formula & symmetry & theory & work function [eV] \\
\hline
ScSi(010) surface & Pnma & DFT-r2SCAN & 3.83 \\
Sc5SbTe5(101) surface & C2/m & DFT-r2SCAN & 3.82 \\